Sr3Cu2Sc2O5S2 (I4/mmm) by r2SCAN meta-GGA -> incompressibility 100 GPa
P21/m Ta2Se3(10-1) on Fm-3m Cu(110) by r2SCAN+rVV10 -> work of interfacial separation 1.27 J/m^2, shortest film–substrate distance 2.37 Å, contact potential difference -0.00253 eV
I4/mmm Ba2SnO4(001)/Fd-3m Ge(110) interface, fit 2 by r2SCAN+rVV10 with HSE06 band edges -> VBO (Ba2SnO4 − Ge) -3.33 eV, CBO (Ba2SnO4 − Ge) 0.419 eV
R-3m RbNdSe2(0001)/F-43m InP(111)A interface, fit 2 by r2SCAN+rVV10 with HSE06 band edges (remark: 4f levels left out) -> VBO (RbNdSe2 − InP) 1.26 eV, CBO (RbNdSe2 − InP) 2.38 eV
Fm-3m Ag(111)/I23 Bi12GeO20(100), fit 3 by r2SCAN+rVV10 -> shortest film–substrate distance 2.36 Å, interfacial dipole shift 0.574 eV
Pt2HfSi (Cmcm) by r2SCAN meta-GGA -> net magnetization 0.00 μB per atom
Pbam Bi2Al4O9(010)/I-42d CuAlS2(101) interface by r2SCAN+rVV10 with HSE06 band edges -> VBO (Bi2Al4O9 − CuAlS2) -1.55 eV, CBO (Bi2Al4O9 − CuAlS2) -0.828 eV
R-3m Sb2Te3(0001) on R-3 NaBiO3(0001) by r2SCAN+rVV10 -> work of interfacial separation 0.245 J/m^2, shortest film–substrate distance 3.05 Å, interfacial dipole shift 0.563 eV
P212121 As2O5(110)/P21 Te2O5(10-1) interface, fit 2 by r2SCAN+rVV10 with HSE06 band edges -> VBO (As2O5 − Te2O5) 0.216 eV, CBO (As2O5 − Te2O5) 0.670 eV
vertical BN/WSi2N4 heterostructure of monolayers by HSE06 with r2SCAN's spin-orbit shift -> computed E_g(WSi2N4) 2.73 eV, computed E_g(BN) 5.65 eV
I41/amd Sn(100)/P4/mmm MnPd(110), fit 3 by r2SCAN+rVV10 -> work of interfacial separation 2.21 J/m^2, shortest film–substrate distance 2.72 Å, contact potential difference -0.130 eV
Fm-3m LiF(100)/I4/mmm Bi2O2Te(112) interface by r2SCAN+rVV10 with HSE06 band edges -> VBO (LiF − Bi2O2Te) -5.20 eV, CBO (LiF − Bi2O2Te) 6.45 eV
SnSb2Te4 on MoSe2 by r2SCAN+rVV10 with HSE06 band edges (remark: this method failed a lab check: barrier for holes) -> VBO (MoSe2 − SnSb2Te4) -0.601 eV
Cmc21 SrBi2Ta2O9(100)/Fd-3m Si(110) interface, fit 3 by r2SCAN+rVV10 with HSE06 band edges -> VBO (SrBi2Ta2O9 − Si) -2.88 eV, CBO (SrBi2Ta2O9 − Si) -0.260 eV
P63/mmc Zr(0001) deposited on C2/c Ba2ZnO3(010) by r2SCAN+rVV10 with HSE06 band edges (remark: this method failed a lab check: a barrier's change between two metals on one substrate) -> Φ_Bn 1.67 eV, Φ_Bp 2.80 eV
Zn3BeSe4 (P-43m) by HSE06 hybrid DFT -> computed direct gap E_g^dir 2.99 eV, computed E_gap with SO coupling 2.85 eV